Calculated properties

r²SCAN+rVV10 predicts that Sc6Ru7Al16 (Fm-3m) has a density of 5.04 g cm⁻³, an E<sub>hull</sub> (compound itself excluded from the hull) of 15 meV atom⁻¹, a cohesive energy of 5.25 eV atom⁻¹ and a total density of states (TDOS) at E<sub>F</sub> of 0.58 per eV per atom.
GGA-PBEsol gives Ba<sub>2</sub>Nb<sub>5</sub>O<sub>9</sub> (#123) a density of 6.99 g cm⁻³, an E<sub>hull</sub> (compound itself excluded from the hull) of -6 meV atom⁻¹ and a total density of states (TDOS) at E<sub>F</sub> of 0.17 per eV per atom.
r²SCAN gives Sc<sub>3</sub>Co<sub>4</sub>P<sub>4</sub> (#71) a density of 5.72 g cm⁻³, an E<sub>hull</sub> (compound itself excluded from the hull) of 34 meV atom⁻¹, a cohesive energy of 5.10 eV atom⁻¹ and a total density of states (TDOS) at E<sub>F</sub> of 0.36 per eV per atom.
r²SCAN gives GdYO<sub>2</sub> (#194) a density of 6.30 g cm⁻³, an E<sub>hull</sub> (compound itself excluded from the hull) of 98 meV atom⁻¹, a cohesive energy of 6.55 eV atom⁻¹ and a total density of states (TDOS) at E<sub>F</sub> of 0.07 per eV per atom.
r²SCAN gives Tl<sub>3</sub>Mo<sub>10</sub>O<sub>30</sub> (#12) a density of 5.44 g cm⁻³, an E<sub>hull</sub> (compound itself excluded from the hull) of 13 meV atom⁻¹, a cohesive energy of 5.44 eV atom⁻¹ and a total density of states (TDOS) at E<sub>F</sub> of 0.10 per eV per atom.
rev-vdW-DF2 gives aluminum monotelluride (#194) a density of 4.09 g cm⁻³ and an E<sub>hull</sub> (compound itself excluded from the hull) of -13 meV atom⁻¹.
r²SCAN predicts that RbErHgTe<sub>3</sub> (#63) has a density of 6.47 g cm⁻³ and an E<sub>hull</sub> (compound itself excluded from the hull) of 7 meV atom⁻¹.
vdW-DF-cx predicts that Ta2Se (P4/nmm) has a density of 13.20 g cm⁻³, an E<sub>hull</sub> (compound itself excluded from the hull) of -12 meV atom⁻¹ and a total density of states (TDOS) at E<sub>F</sub> of 0.63 per eV per atom.
r²SCAN gives La2Rh2Au (P4/mbm) a density of 10.15 g cm⁻³, an E<sub>hull</sub> (compound itself excluded from the hull) of 27 meV atom⁻¹, a cohesive energy of 5.21 eV atom⁻¹ and a total density of states (TDOS) at E<sub>F</sub> of 0.62 per eV per atom.
r²SCAN+rVV10 predicts that TiReB (Cmcm) has a density of 11.65 g cm⁻³, an E<sub>hull</sub> (compound itself excluded from the hull) of 4 meV atom⁻¹, a cohesive energy of 7.18 eV atom⁻¹ and a total density of states (TDOS) at E<sub>F</sub> of 0.28 per eV per atom.
r²SCAN gives LaMg<sub>6</sub>Ge<sub>2</sub> (#123) a density of 3.54 g cm⁻³, an E<sub>hull</sub> (compound itself excluded from the hull) of 32 meV atom⁻¹, a cohesive energy of 2.78 eV atom⁻¹ and a total density of states (TDOS) at E<sub>F</sub> of 0.28 per eV per atom.
r²SCAN+rVV10 gives ScIn<sub>3</sub>S<sub>6</sub> (#141) a density of 4.13 g cm⁻³, an E<sub>hull</sub> (compound itself excluded from the hull) of 26 meV atom⁻¹ and a cohesive energy of 4.17 eV atom⁻¹.
r²SCAN gives Pb<sub>3</sub>SiO<sub>8</sub> (#154) a density of 8.59 g cm⁻³, an E<sub>hull</sub> (compound itself excluded from the hull) of 217 meV atom⁻¹ and a cohesive energy of 4.25 eV atom⁻¹.
r²SCAN0 gives PtSi<sub>29</sub>N<sub>40</sub> (#1) a density of 3.61 g cm⁻³ and an E<sub>hull</sub> (compound itself excluded from the hull) of 86 meV atom⁻¹.
r²SCAN predicts that CuGeAsSe (#31) has a density of 5.54 g cm⁻³, an E<sub>hull</sub> (compound itself excluded from the hull) of -12 meV atom⁻¹ and a cohesive energy of 3.49 eV atom⁻¹.
r²SCAN+rVV10 gives Ba<sub>2</sub>MgBr<sub>6</sub> (#14) a density of 4.49 g cm⁻³, an E<sub>hull</sub> (compound itself excluded from the hull) of 7 meV atom⁻¹ and a cohesive energy of 3.95 eV atom⁻¹.
r²SCAN+rVV10 gives titanium trisulfide (#11) a density of 3.22 g cm⁻³, an E<sub>hull</sub> (compound itself excluded from the hull) of -25 meV atom⁻¹ and a cohesive energy of 4.70 eV atom⁻¹. When it is measured, the density is 3.25 g/cm³ (x-ray).
r²SCAN+rVV10 predicts that PbMg<sub>8</sub>Zn<sub>3</sub>Te<sub>12</sub> (#1) has a density of 4.47 g cm⁻³, an E<sub>hull</sub> (compound itself excluded from the hull) of 51 meV atom⁻¹ and a cohesive energy of 3.01 eV atom⁻¹.
r²SCAN gives LiLaTl (P-62m) a density of 7.01 g cm⁻³, an E<sub>hull</sub> (compound itself excluded from the hull) of 2 meV atom⁻¹, a cohesive energy of 2.94 eV atom⁻¹ and a total density of states (TDOS) at E<sub>F</sub> of 0.92 per eV per atom.
r²SCAN gives pyrochlore lanthanum zirconate a density of 6.01 g cm⁻³, an E<sub>hull</sub> (compound itself excluded from the hull) of -57 meV atom⁻¹ and a cohesive energy of 7.36 eV atom⁻¹. As measured, it has a density of 6.05 g/cm³ (pyrochlore, ceramic, theoretical X-ray density, XRD lattice constant).
r²SCAN+rVV10 predicts that Hg<sub>4</sub>TeSe<sub>3</sub> (#25) has a density of 7.98 g cm⁻³, an E<sub>hull</sub> (compound itself excluded from the hull) of 24 meV atom⁻¹, a cohesive energy of 1.90 eV atom⁻¹ and a total density of states (TDOS) at E<sub>F</sub> of 0.01 per eV per atom.
r²SCAN predicts that Gd<sub>4</sub>Mg<sub>3</sub>Co<sub>2</sub> (#10) has a density of 6.11 g cm⁻³, an E<sub>hull</sub> (compound itself excluded from the hull) of 11 meV atom⁻¹, a cohesive energy of 3.50 eV atom⁻¹ and a total density of states (TDOS) at E<sub>F</sub> of 0.72 per eV per atom.
r²SCAN+rVV10 gives BaThN<sub>2</sub> (#194) a density of 8.49 g cm⁻³, an E<sub>hull</sub> (compound itself excluded from the hull) of -103 meV atom⁻¹ and a cohesive energy of 6.04 eV atom⁻¹.
r²SCAN predicts that ScRhZn (#63) has a density of 7.14 g cm⁻³, an E<sub>hull</sub> (compound itself excluded from the hull) of 53 meV atom⁻¹, a cohesive energy of 4.40 eV atom⁻¹ and a total density of states (TDOS) at E<sub>F</sub> of 0.55 per eV per atom.
r²SCAN gives MgBeSn<sub>2</sub>As<sub>4</sub> (#82) a density of 4.77 g cm⁻³, an E<sub>hull</sub> (compound itself excluded from the hull) of 23 meV atom⁻¹ and a cohesive energy of 3.25 eV atom⁻¹.
r²SCAN predicts that Ca3Ag2Sn (P-3m1) has a density of 4.84 g cm⁻³, an E<sub>hull</sub> (compound itself excluded from the hull) of 38 meV atom⁻¹, a cohesive energy of 3.03 eV atom⁻¹ and a total density of states (TDOS) at E<sub>F</sub> of 0.30 per eV per atom.
r²SCAN predicts that Na6Si2Se7 (C2/c) has a density of 3.23 g cm⁻³, an E<sub>hull</sub> (compound itself excluded from the hull) of -6 meV atom⁻¹ and a cohesive energy of 3.34 eV atom⁻¹. Experiment gives Na6Si2Se7 (monoclinic) a density of 3.24 g/cm³.
r²SCAN gives YPaTc<sub>2</sub> (#225) a density of 10.75 g cm⁻³, an E<sub>hull</sub> (compound itself excluded from the hull) of 156 meV atom⁻¹, a cohesive energy of 5.89 eV atom⁻¹ and a total density of states (TDOS) at E<sub>F</sub> of 0.66 per eV per atom.
r²SCAN+U+rVV10 predicts that MnNbOF5·4H2O (P21) has a density of 2.77 g cm⁻³ and an E<sub>hull</sub> (compound itself excluded from the hull) of -5 meV atom⁻¹. In experiments on MnNbOF5(H2O)4 (orthorhombic), the density is 2.76 g/cm³ (powder, pycnometry).
r²SCAN gives Sr<sub>3</sub>Ga<sub>2</sub>O<sub>6</sub> (#148) a density of 4.64 g cm⁻³, an E<sub>hull</sub> (compound itself excluded from the hull) of 45 meV atom⁻¹ and a cohesive energy of 5.18 eV atom⁻¹.
r²SCAN gives BaAu<sub>3</sub>Ga<sub>2</sub> (#62) a density of 10.90 g cm⁻³, an E<sub>hull</sub> (compound itself excluded from the hull) of -12 meV atom⁻¹, a cohesive energy of 3.58 eV atom⁻¹ and a total density of states (TDOS) at E<sub>F</sub> of 0.49 per eV per atom.
r²SCAN gives LiCu<sub>2</sub>Zn<sub>2</sub> (#63) a density of 7.07 g cm⁻³, an E<sub>hull</sub> (compound itself excluded from the hull) of 18 meV atom⁻¹, a cohesive energy of 2.59 eV atom⁻¹ and a total density of states (TDOS) at E<sub>F</sub> of 0.27 per eV per atom.